We ran DFT (LDA) on B2 CoFe (3 GPa) and found that its calculated band gap is 0.00 eV. Measurements on CoFe (phase not stated) at ambient pressure find a band gap of 0 eV (metallic, no gap). We ran DFT-PBEsol on Ga2AlN2Sb [P3m1] and found that its volume is 15.7 Å³ per atom.